DFT results

Formula & Space group & Method & Real part ε$_{1}$ of the complex permittivity for 633 nm light & Absorptive part ε$_{2}$ of the complex permittivity for 633 nm light \\
\hline
PtPdMn$_{2}$ & I4/mmm, #139 & r2SCAN & 11 & 52 \\
IrWNb$_{6}$ & Amm2, #38 & r2SCAN & -10 & 29 \\
Ir$_{2}$CrHf & P4/mmm, #123 & r2SCAN & 1.9 & 26 \\
Bi$_{3}$Zr$_{5}$N & P6$_{3}$/mcm, #193 & r2SCAN & 2.1 & 22 \\
Mn$_{2}$NbHf & P4/mmm, #123 & r2SCAN & 8.8 & 40 \\
Mg$_{23}$Y$_{6}$As & Fm$\bar{3}$m, #225 & r2SCAN & -11 & 23 \\
ZrPd6Zn & P4/mmm & r2SCAN & 8.8 & 34 \\
Hf$_{3}$Ag$_{3}$S$_{8}$ & R$\bar{3}$m, #166 & r2SCAN & 8.2 & 3.6 \\
PtNi$_{5}$ & P$\bar{6}$2m, #189 & r2SCAN & -15 & 22 \\
TiW3 & P4/mmm & r2SCAN & -1.5 & 25 \\
CrB-type NbB & Cmcm, #63 & r2SCAN & -0.50 & 22 \\
Ba3MgGa & Cmcm & r2SCAN+rVV10 & -4.7 & 12 \\
AuSnBi2 & P4/nmm & r2SCAN+rVV10 & -17 & 27 \\
Zn$_{4}$AuCu & C2/m, #12 & r2SCAN & -22 & 11 \\
Cu2PdAlSe4 & I-42m & r2SCAN & -2.7 & 1.9 \\
Ni$_{2}$TiSi$_{3}$ & I4/mmm, #139 & r2SCAN & 3.0 & 23 \\
ordered Mg$_{0.25}$Zn$_{0.75}$Ni & P4/mmm, #123 & r2SCAN & -8.5 & 14 \\
Sn$_{4}$In$_{4}$Mg & I4/mmm, #139 & r2SCAN & -39 & 24 \\
Sn$_{2}$Nb$_{3}$Hf$_{3}$ & R32, #155 & r2SCAN & 0.48 & 22 \\
Pd2AuAs & Cmcm & r2SCAN & -4.9 & 19 \\
NiBaSb$_{2}$ & Cmcm, #63 & r2SCAN+rVV10 & -2.2 & 13 \\
AlGa$_{6}$Zn$_{8}$ & R$\bar{3}$, #148 & r2SCAN & -45 & 35 \\
Ru$_{3}$Ti$_{5}$ & P4/mmm, #123 & r2SCAN & 16 & 34 \\
Sr2CaPd9 & R-3m & r2SCAN & -5.3 & 19 \\